Calculated properties

V4Mo [R-3m]; GGA-PBEsol; volume: 13.4 Å3/atom
Mg2Hg4Se3Te3 [P1, No. 1]; HSE; theoretical largest eigenvalue gap in the neighborhood of the Fermi level: 0.479 eV; theoretical energy separation between the highest filled and lowest empty states: 0.479 eV